## strontium metaphosphate (space group P2<sub>1</sub>/c)
DFT-r2SCAN results
mean Bader basin volume V<sub>Bader</sub> of Sr: 17.2 Å³
mean Bader basin volume V<sub>Bader</sub> of P: 2.9 Å³
mean Bader basin volume V<sub>Bader</sub> of O: 16.6 Å³

## Sr2NiRhO5 (space group Cc)
r2SCAN+U results
electron effective mass m*: 2.80 m_0

## SiSe<sub>2</sub>O<sub>6</sub> (space group P2<sub>1</sub>/c)
DFT-r2SCAN results
volume per atom: 13.1 Å3/atom

## Pt<sub>2</sub>NiTa (space group Pmmn)
DFT-r2SCAN results
volume per atom: 14.5 Å3/atom

## Ag<sub>4</sub>MgSc<sub>5</sub> (space group P4/mmm)
DFT-r2SCAN results
formation energy: -0.22 eV/atom

## PdSr<sub>2</sub> (space group C2/m)
r2SCAN+rVV10 results
ħω_p: 2.56 eV
rms electron group velocity at E<sub>F</sub>: 4.22 ×10⁵ m/s
interconnect figure of merit ρλ: 34.6 ×10⁻¹⁶ Ω m²
lowest Drude plasma frequency: 2.29 eV
largest intraband plasma frequency: 2.87 eV
ρ × λ (best axis): 28.8 ×10⁻¹⁶ Ω m²

## La2Pt3Al9 (space group C2/c)
DFT-r2SCAN results
C<sub>44</sub>: 68.8 GPa
C<sub>55</sub>: 67.8 GPa
C<sub>66</sub>: 86.0 GPa
C<sub>15</sub>: 1.7 GPa
C<sub>25</sub>: -2.5 GPa
C<sub>35</sub>: 7.2 GPa

## ordered Zr<sub>0.5</sub>Ti<sub>0.5</sub> (space group Amm2)
DFT-r2SCAN results
number of 4d electrons per zirconium atom in filled states: 3.2
band center ε_4d − E<sub>F</sub> of occupied Zr states: -1.57 eV
number of 3d electrons per titanium atom in filled states: 2.9
band center ε_3d − E<sub>F</sub> of occupied Ti states: -1.32 eV

## Ti2OsPdSb2 (space group I-42d)
DFT-r2SCAN results
electron density-of-states effective mass: 2.4 m_0
conduction band effective density of states N<sub>c</sub> at 300 K: 9.1e+19 cm⁻³
ΔE to next CB: 0.00 eV
valence-band hole effective mass: 0.98 m_0
DOS effective mass m*<sub>DOS</sub> (holes): 3.1 m_0
hole effective density of states (Nv) at 300 K: 1.4e+20 cm⁻³

## NbIrAuZn (space group P4mm)
DFT-r2SCAN results
Nb 4d partial density of states at the Fermi level per eV per Nb atom: 0.92
Ir 5d partial density of states at the Fermi level per eV per Ir atom: 0.34
Au 5d partial density of states at the Fermi level per eV per Au atom: 0.10
Zn 3d partial density of states at the Fermi level per eV per Zn atom: 0.010

## selenium disulphide (space group P1)
r2SCAN+rVV10 results
C<sub>24</sub>: -2.5 GPa
C<sub>25</sub>: -0.6 GPa
C<sub>26</sub>: 2.3 GPa
C<sub>34</sub>: -2.2 GPa
C<sub>35</sub>: 1.3 GPa
C<sub>36</sub>: -1.5 GPa

## PbNpP2O8 (space group R-3, No. 148)
r2SCAN+U results
formation energy: -2.67 eV/atom

## LiTiP2O7 (space group P21)
r2SCAN+U results
a-axis hole effective mass: 14 m_0
hole effective mass along the b axis: 19 m_0

## BiInTl (space group P-6m2)
r2SCAN+rVV10 results
Tl 6s partial density of states at the Fermi level per eV per Tl atom: 0.082
Tl 6p partial density of states at the Fermi level per eV per Tl atom: 0.25
In 5s partial density of states at the Fermi level per eV per In atom: 0.099
In 5p partial density of states at the Fermi level per eV per In atom: 0.36
Bi 6s partial density of states at the Fermi level per eV per Bi atom: 0.040
Bi 6p partial density of states at the Fermi level per eV per Bi atom: 0.47

## GeSb<sub>2</sub>Se<sub>4</sub> (space group R-3m)
r2SCAN+rVV10 results
bandgap pressure coefficient α<sub>P</sub>: -151 meV/GPa
calculated volume deformation potential of the band gap a<sub>V</sub>: 5.50 eV
calculated derivative of the smallest direct gap with respect to ln V: 5.50 eV
inverse volume compressibility: 36.5 GPa

## MoTiCa<sub>2</sub>O<sub>6</sub> (space group P2<sub>1</sub>/c)
r2SCAN+U results
shortest Ti–O distance: 1.93 angstrom
shortest Mo–O distance: 2.00 angstrom
shortest Ca–O distance: 2.35 angstrom